1. triclinic C2H14F4O5SeZr (P-1): DD-RSH-CAM calculated energy band gap 8.8 eV
2. Ba3Zn2Pb2Ge2 (Cm): HSE06 calculated energy band gap 0.0 eV
3. orthorhombic SrMgSn2Se4 (Cmmm), +3% (100) biaxial strain: PBEsol calculated energy band gap 0.0 eV
4. trigonal TiNbC (P-3m1), P-3m1 ordered phase, 25% dissimilar pairs: HISS calculated energy band gap 0.0 eV